Simulation summary

reaction 2 WOF4(g) + 3/2 SiH4(g) → W(s) + WO2F2(g) + 3/2 SiF4(g) + 3 H2(g); RPBE//rev-vdW-DF2 (remark: this method missed its lab check, putting depositions too far uphill); electronic reaction energy: -3.81 eV; reaction free energy with each gas at 1 bar (200 °C): -4.85 eV; reaction free energy with each gas at 1 bar (300 °C): -5.05 eV; reaction free energy with each gas at 1 bar (400 °C): -5.26 eV
reaction 1/2 Co2(CO)8(g) + 4 N2O(g) → Co(s) + 4 CO2(g) + 4 N2(g); r2SCAN+rVV10//rev-vdW-DF2 (remark: this method missed its lab check, putting depositions too far uphill); electronic reaction energy: -11.38 eV; reaction free energy with each gas at 1 bar (200 °C): -13.70 eV; reaction free energy with each gas at 1 bar (300 °C): -14.15 eV; reaction free energy with each gas at 1 bar (400 °C): -14.60 eV
reaction Ni(acac)2(g) + 8 O2(g) → Ni(s) + 10 CO2(g) + 7 H2(g), acac: acetylacetonate; optB88-vdW//rev-vdW-DF2 (remark: this method missed its lab check, putting depositions too far uphill); electronic reaction energy: -30.23 eV; reaction free energy with each gas at 1 bar (200 °C): -35.92 eV; reaction free energy with each gas at 1 bar (300 °C): -36.86 eV; reaction free energy with each gas at 1 bar (400 °C): -37.83 eV
the reaction 5 Ti(CH3)Cl3(g) + 24 SiH2Cl2(g) → Ti5Si3(s) + 21 SiHCl3(g) + 11 H2(g) + 5 CH4(g); RPBE//rev-vdW-DF2 (remark: this method missed its lab check, putting depositions too far uphill); electronic reaction energy: -2.71 eV; reaction free energy with each gas at 1 bar (200 °C): -4.92 eV; reaction free energy with each gas at 1 bar (300 °C): -5.37 eV; reaction free energy with each gas at 1 bar (400 °C): -5.84 eV